{"compound": "slab model of the tetragonal HfO₂ (001) surface (P42/nmc, free-standing, 8 cation layers)", "system": "indexed on a 3.6 × 3.6 × 5.2 Å cell, with 2 × (O replaced by 2 F) on each face per 25 Å² cell", "method": "one-shot HSE06 on r2SCAN+rVV10 orbitals and geometries", "remark": "not checked against measurements; the film left that phase as it relaxed, and what it became depends on the search; the k-mesh can miss a band edge", "ionisation energy (mean of both faces) [eV]": 9.36, "electron affinity (mean of both faces) [eV]": 3.04, "theoretical band gap (counting any surface states) [eV]": 6.33}
{"compound": "freestanding ZrO₂ membrane with (011) faces and 8 cation layers, derived from the monoclinic P21/c polymorph", "system": "at +3% biaxial strain, bare", "method": "r2SCAN+rVV10", "remark": "not checked against measurements; the k-mesh can miss a band edge", "ionisation energy (mean of both faces) [eV]": 6.29, "electron affinity (mean of both faces) [eV]": 2.20, "theoretical band gap (counting any surface states) [eV]": 4.09}
{"compound": "isolated slab of 2 cation layers cleaved from bulk brookite TiO₂ parallel to (100)", "system": "indexed on a 9.2 × 5.4 × 5.1 Å cell, bare", "method": "one-shot HSE06 on r2SCAN+rVV10 orbitals and geometries", "remark": "not checked against measurements; the film left that phase as it relaxed, and what it became depends on the search; the k-mesh can miss a band edge", "ionisation energy (mean of both faces) [eV]": 9.37}
{"compound": "free-standing (110) slab of polar orthorhombic (Pca21) Hf₀.₅Zr₀.₅O₂ with 8 cation layers", "system": "polar axis c, Hf and Zr in alternate planes, at +3% biaxial strain, bare", "method": "HSE06 on r2SCAN+rVV10 geometries", "remark": "this method missed its lab check; the k-mesh can miss a band edge", "ionisation energy (from the bulk band edge, mean of both faces) [eV]": 6.84}